Calculated properties

Within LDA+U, the (110) surface of Rb2CuCl2Br2 (Cmce) (9.8 Å film) (remark: doubtful) is found to have a magnetic moment of 0.14 μB per atom.

Within HISS+SOC, the (001) surface plane of cubic AgS₂ (silver sulfide) (Pa3̄) (film thickness 15.3 Å) (remark: doubtful) is found to have a work function of 5.80 eV.